Calculations on Zn2Al5 in C2/m with PBE yield a D(E) averaged from about 0.2 eV below to about 0.2 eV above E_F of 0.379 states/eV per atom.
Calculations on a (11-20)-oriented film of Ta2BP (about 8 Å thick (on the ordered crystal's own axes), with Ga for the outermost B) with WC yield a D(E) averaged from about 0.2 eV below to about 0.2 eV above E_F of 0.627 states/eV per atom.
Calculations on the (001) surface plane of B20 nickel monosilicide in P213, #198 (6.8 Å film) with PBEsol yield a D(E) averaged from about 0.2 eV below to about 0.2 eV above E_F of 0.393 states/eV per atom.
With PBE, we obtain for the (10-10) surface plane of PtFe in R-3m, #166 (3.9 Å film) a D(E) averaged from about 0.2 eV below to about 0.2 eV above E_F of 0.974 states/eV per atom, a DOS spin polarization near E_F of -54.27 % and a largest local magnetic moment (spin contribution) of 3.202 μ_B.